First-principles data

crystal  symmetry  system  theory  remark  result
manganese aluminum (MnAl)  Pmma  (100) surface plane, 21.3 Å film  vdW-DF-cx  -  density of states within about 0.2 eV of the Fermi level 0.689 states/eV per atom; spin polarisation near the Fermi level -33.84 %; largest spin moment on one atom 2.667 μB
WOF₃  Cmcm  two-dimensional crystal, 1 layer  HSE06  -  calculated band gap 0.00 eV
Sn₄TiS₉Se  Cm  two-dimensional crystal, 1 layer  r2SCAN+D3(BJ)  -  mean distance to the nearest neighbour 2.533 Å; height between the outermost atoms 2.985 Å; lattice constant a 3.629 Å; lattice constant b 31.56 Å
ordered NbAs₀.₂₅P₀.₇₅  Cm  neutral As-on-P antisite defect (site 5 of 6), 32-atom cell, from the pure elements  r2SCAN+D3(BJ)+SOC  doubtful: it includes the strain energy of another functional's geometry  defect formation energy 0.62 eV
Au5Ag2  C2/c  (001) surface, 11.2 Å film  rev-vdW-DF2  doubtful: it includes the strain energy of another functional's geometry  surface energy 1.26 J/m²
Ca3PtZn3  P-1  -  vdW-DF2  -  density of states within about 0.4 eV of the Fermi level 0.625 states/eV per atom
(112̄0) ordered Hg₀.₂₅Zn₀.₇₅S surface  P3m1  9.6 Å film  PBEsol  -  surface energy 0.36 J/m²
Ca2AgSi3  Fmmm  As substituting for Si (site 2 of 2), 1 in 12  LDA  doubtful: it includes the strain energy of another functional's geometry  substitution energy -0.24 eV